Pb2HgSTe2 [I4/mmm] | DFT-PBEsol | formation energy: -0.23 eV/atom
W5Nb [P4/mmm] | DFT-HSE06 | density of states within about 0.2 eV of the Fermi level: 0.285 states/eV per atom
Mg2Hg2SSe3 [R3m] | PET-OMat-S (machine-learned potential) (remark: without LO-TO splitting) | highest zone-center phonon: 341 cm-1
Ag2CdGeS2Se2 [Fmm2] | mBEEF | theoretical smallest direct gap: 0.694 eV
C4H4I2ZnN2 [Imma], under 6 GPa pressure | sX-LDA | theoretical smallest direct gap: 1.919 eV
HfOCl2 [R3m], under 0.5 GPa pressure | HSE03 | theoretical band gap: 4.00 eV
Ge6Se5Te [C2/m], +1% strain along the [010] axis, no transverse cell relaxation | MACE-MPA-0 (machine-learned potential) | energy relative to the unstrained cell: 0.617 meV/atom | uniaxial stress, positive in tension: 0.822 GPa
Mn6NiAl [Pm-3] | DFT-PBEsol | magnetic moment: 0.24 μB/atom
Co2WGe3 [P-4m2], using the Co2WSi3 cell parameters | DFT-PBEsol | density of states within about 0.2 eV of the Fermi level: 0.128 states/eV per atom | shear modulus (Hill average): 85.69 GPa | Young's modulus (Hill average): 232.1 GPa | elastic constant C11: 418.5 GPa | elastic constant C12: 186.5 GPa | elastic constant C13: 191.7 GPa
Cd4MnS4Se [I-4], ferromagnetic order | DFT-PBEsol | bulk modulus: 61 GPa
SnS2, 2D form, in-plane strain: +2.4%, biaxial | DFT-PBEsol | hole mass (harmonic mean over directions): 0.491 m_e | energy relative to the unstrained cell: 11.70 meV/atom | mean in-plane stress, positive in tension: 1.978 N/m
Mn2GeSe4 [I-42m] | DFT-HSE06 (remark: doubtful: it includes the strain energy of another functional's geometry) | formation energy: -0.67 eV/atom
Hf2MoSe3Te3 [P3m1] | r2SCAN+rVV10 | density: 7.571 g/cm³ | mean distance to the nearest neighbour: 2.712 Å | lattice constant a: 3.720 Å | lattice constant c: 19.63 Å | mean distance from the Mo site to its 6 nearest neighbours: 2.763 Å
LuGa3 [I4/mmm] | PBEsol+SOC | density of states within about 0.4 eV of the Fermi level: 0.474 states/eV per atom
cubic Hf3N4 [I-43d], -1.2% uniaxial strain along [111] | DFT-r2SCAN | electron effective mass: 0.39 m_e
AgNCO [Cm] | r2SCAN+D3(BJ) | energy relative to the P21/m order: 34.05 meV/atom